DFT results

TaSiC₂ (P3m1) by DFT (r2SCAN) => in-plane ρλ product 14.30 10⁻¹⁶ Ω m², ρλ figure of merit for c-axis transport 14.98 10⁻¹⁶ Ω m²
Ti2InC (P63/mmc), +1% biaxial strain in the (0001) plane by DFT (PBEsol) => strain perpendicular to the (0001) plane -0.448 %
AlCuTi₂ (I4/mmm) by r2SCAN+SOC (remark: doubtful: it includes the strain energy of another functional's geometry) => ΔEf -0.26 eV per atom
B₆O (R3̄m), -2% biaxial strain in the (0001) plane by DFT (PBEsol) (remark: without LO-TO splitting) => highest Γ-point phonon frequency 1186 cm⁻¹
Al (R3̄m) by DFT (r2SCAN) => ρ 1.920 g/cm^3, nearest-neighbor distance averaged over all atoms 2.608 Å, unit-cell parameter a 7.091 Å, c-axis length 19.29 Å, mean radius of the first coordination shell around the aluminum site 2.687 Å; vs experiment: Al (Fm-3m): density = 2.6989 g/cm³ (99.996% pure)
SrMg2N2 (P-3m1) by HSE06+D3(BJ) => theoretical lowest direct bandgap 2.962 eV
GaYN₂ (P4̄m2) by DFT (PBE) => electron band mass 0.22 m₀
L21 AlCu₂Ti, at 8 GPa by DFT (r2SCAN) => theoretical bandgap energy 0.00 eV
ZrSiC₂ (P3m1), -1.5% biaxial strain in the (0001) plane by MACE-MPA-0 (machine-learned potential) => cell volume per atom 13.2 Å³ per atom
AlIn₂N₃ (P3̄m1) by HSE06@PBE => theoretical bandgap energy 2.16 eV
ZnMgSSe (P3m1), -1.5% biaxial strain in the (0001) plane by GLLB-SC => theoretical lowest direct bandgap 3.184 eV
Ni₂Hf (Fd3̄m), on the lattice of YNi2 by DFT (r2SCAN) => D(E) averaged from about 0.2 eV below to about 0.2 eV above EF 0.553 states/eV per atom, maximum atom-resolved spin moment 0.000 μB